Computed values

The reaction BH3(g) → BH2* + H* (dissociative adsorption) at two bonded surface atoms (bare Ge and bare Ge) on otherwise H-passivated Ge(110) surface (1.36 nm² surface cell) was studied in RPBE//r2SCAN+rVV10 (remark: r2SCAN+rVV10 missed its lab check on barriers), where its activation energy from the start of the reaction path equals 0.30 eV, its apparent barrier referenced to separated reactants equals -0.37 eV and its reverse barrier equals 0.33 eV.